DFT results

At the r2SCAN level, AgBa₄Sb₃O₁₂ (Im3̄m, no. 229) (at 300 K) shows a heat-carrier mean free path (median) of 2.1 nm, a median group velocity of heat-carrying phonons of 2.2 km s⁻¹ and a median heat-carrier lifetime of 1.2 ps.

At the r2SCAN level, TiRb₂Si₃O₉ (P6₃/m, no. 176) shows a Rb-projected mean phonon frequency of 83 cm⁻¹, a Ti-projected mean phonon frequency of 323 cm⁻¹, a Si-projected mean phonon frequency of 591 cm⁻¹ and an O-projected mean phonon frequency of 494 cm⁻¹.